First-principles data

[r²SCAN+rVV10] WC-type hafnium monosulfide: shear modulus μ = 104 GPa, Young's modulus (Y) = 257 GPa